- CsBF4 [Pnma, no. 62], Ra-on-Cs substitution (Ra_Cs), substitution level 1/4: HSE06 (remark: doubtful: it includes the strain energy of another functional's geometry) substitution energy 1.62 eV
- triclinic CuWO4 [P-1, no. 2], Ir-on-Cu substitution (Ir_Cu), substitution level 1/4: PBEsol (remark: not the ground state) lattice constant a 4.592 Å, lattice constant b 4.940 Å, lattice constant c 5.699 Å, mean distance from the doped site to its 4 nearest neighbours 1.984 Å, change in volume per atom -2.574 %
- RuSeTe [P213], (001) surface, 12.3 Å film: r2SCAN electron affinity 4.33 eV
- RhNiAuIn [F-43m, no. 216], Ga-on-Au substitution (Ga_Au), substitution level 1/8: HSE06 density of states within about 0.4 eV of the Fermi level 0.279 states/eV per atom
- Au8In2SnPbSb4 [Cmmm, no. 65]: r2SCAN density 11.63 g/cm³, mean distance to the nearest neighbour 2.827 Å, lattice constant a 8.129 Å, lattice constant b 11.48 Å, lattice constant c 8.013 Å, mean distance from Sn to its 6 nearest neighbours 2.815 Å
- TiNbO4 [Cm, no. 8]: r2SCAN lattice constant a 8.939 Å, lattice constant b 6.703 Å, lattice constant c 7.315 Å, β of the conventional cell 114.2 °
- InGa2As3 [C2221], Mg substituting for In, 1 in 4: r2SCAN substitution energy 0.17 eV
- Mo2Si3C5 [Cm, no. 8], neutral vacant Si site (Va_Si) (site 1 of 2), 30 atoms per supercell: r2SCAN mean outward shift of the defect site's first shell of neighbours 0.335 Å, largest shift of a host atom 0.539 Å
- BaAuZnIn [R3m, no. 160]: PBEsol bulk modulus 48 GPa
- ScSb5Se6Te3 [Cm]: LDA theoretical band gap 0.57 eV
- Mn8Ga3Ge [Amm2, no. 38]: optPBE-vdW density of states within about 0.4 eV of the Fermi level 1.081 states/eV per atom, spin polarisation near the Fermi level -32.39 %, largest spin moment on one atom 3.281 μB
- AgCu2Al4 [R-3m, no. 166]: LDA density of states within about 0.4 eV of the Fermi level 0.287 states/eV per atom
- hexagonal GeSb4Te7, Na-on-Sb substitution (Na_Sb) (site 2 of 2), substitution level 1/16: r2SCAN (remark: doubtful: it includes the strain energy of another functional's geometry) substitution energy -0.88 eV
- Pb3CdSn3Te7 [P1, no. 1], neutral Cd-on-Te antisite defect (Cd_Te) (site 4 of 7), relative to the pure elements, supercell of 28 atoms: PBEsol formation energy 1.80 eV
- PtPdZn4 [C2/m, no. 12]: PBEsol density of states within about 0.2 eV of the Fermi level 0.280 states/eV per atom
- MgSc2SnO6(10-10) surface [P-3m1, no. 164], slab thickness = 11.6 Å: HSE06 theoretical smallest direct gap 2.856 eV